NbTa (Cmmm) by DFT (r2SCAN) → density ρ 12.29 g cm⁻³, energy relative to competing phases 31 meV atom⁻¹, atomization energy per atom 7.17 eV per atom, electronic density of states at the Fermi level N(EF) 0.87 per eV per atom
Bi₂LaO₄Cl (P4/mmm), (001) surface by DFT (r2SCAN) → E_surf 0.4 J/m^2
lanthanum strontium aluminate (SrLaAlO₄) (I4mm) by r2SCAN, averaged at 300 K, over all directions → ⟨mh*⟩ 1.91 m_0
Ta₂Ti₇O₇N₂ (Amm2), (110) surface by DFT (r2SCAN) → work function 3.8 eV
Y2OS2 (Pnma) by hybrid DFT (HSE06) → calculated E_gap 2.4 eV
Hf₃Th₂ (Cmcm) by DFT (r2SCAN) → density ρ 12.42 g cm⁻³, energy relative to competing phases 89 meV atom⁻¹, atomization energy per atom 6.11 eV per atom, electronic density of states at the Fermi level N(EF) 1.10 per eV per atom
FeScP (Pnma), compare: mixture by PBEsol against the same mixture relaxed again → E(compound) − E(competing-phase mixture) in PBEsol -124 meV atom⁻¹
Zn₄CuNi₃ (P4/mmm), (201) surface, no spin by DFT (r2SCAN) → work function 4.8 eV
VCa₃O₄ (I4/mmm) by r2SCAN+U → atomic volume 13 A^3/atom
TbTlS₂ (R-3m) by r2SCAN+rVV10 (remark: 4f moments left out) → net spin moment 0.0 μB per atom
Al₈CoFe₂ (C2/m) by DFT (r2SCAN) → average energy of a set of vacancies 1.26 eV
ReAlZnO₃N (P-4m2) by DFT (r2SCAN) → net spin moment 0.0 μB per atom
Cd₄Ru₃Ta₂ (I4/mmm), (001) surface by DFT (r2SCAN) → work function 3.8 eV
Pb2CdS3 (P3m1) by r2SCAN+rVV10 → density ρ 7.17 g cm⁻³, energy relative to competing phases 30 meV atom⁻¹, atomization energy per atom 3.47 eV per atom
CuScSb (F-43m), (311) surface by DFT (r2SCAN) → E_surf 0.9 J/m^2
Co₂ThSi₂ (I4/mmm), (001) surface by DFT (r2SCAN) (remark: on the Th side of (001), next to Si and Th) → adsorption energy ΔE_ads of H₂ dissociated into neighboring fragments, calculated with r2SCAN -0.58 eV
δ-molybdenum mononitride (P6₃mc), (10-10) surface, sites: 2 by RPA, on RPBE's structures → ΔE_ads of CO at the RPA level -0.95 eV
KMg4As3 (P4/mmm) by hybrid DFT (HSE06) → calculated min. direct gap 1.87 eV, calculated Eg (with SOC) 1.59 eV
Cd₆K₁₂Te₁₁ (Cm) by r2SCAN+rVV10 → atomic volume 38 A^3/atom
In4GaAs5 (I-4m2), (101) surface by r2SCAN+rVV10 → E_surf 0.8 J/m^2
Lu2VSi3 (P63/mmc) by DFT (r2SCAN) → maximum atomic magnetic moment μ_max 1.55 Bohr magnetons, net magnetization 0.22 T, absolute value of the spin polarization at EF 1 %, energy of the lowest non-ferromagnetic order relative to the ferromagnetic state 72 meV per magnetic atom
Zr₂Hf₃N₄ (C2/m) by DFT (r2SCAN) → bulk modulus B0 228 GPa
ScRhTe (F-43m), (110) surface by DFT (r2SCAN) → ionization potential (IP) 3.6 eV
stetindite (cerium(IV) orthosilicate), neutral Ce-site vacancy (V_Ce) by DFT (r2SCAN) → total magnetic moment change ΔM upon vacancy formation 2 Bohr magnetons
vanadium(IV) oxide(B) by r2SCAN+U → density ρ 4.04 g cm⁻³, energy relative to competing phases 8 meV atom⁻¹, electronic density of states at the Fermi level N(EF) 0.25 per eV per atom; vs observed: density 4.05 g/cm³ (VO2(B))
VZr₆Br₁₁ (P-1), (02-1) surface by r2SCAN+rVV10 → E_surf 0.2 J/m^2
L21 InCu₂Y by DFT (r2SCAN) → bulk modulus B0 94 GPa
MoVLiO₆ (Cm) by DFT (r2SCAN) → net spin moment 0.0 μB per atom
Pr4YAu2Bi (I4/mcm) by r2SCAN+rVV10 → bulk modulus B0 60 GPa
ScZrMnAl3 (P-3m1) by DFT (r2SCAN) → net spin moment 0.0 μB per atom
La₆TeO₁₂ (R-3) by DFT (r2SCAN) → density ρ 6.23 g cm⁻³, atomization energy per atom 6.43 eV per atom
UNdO₄ (I4₁/amd) by DFT (r2SCAN) (remark: 4f levels left out) → calculated E_gap 0.2 eV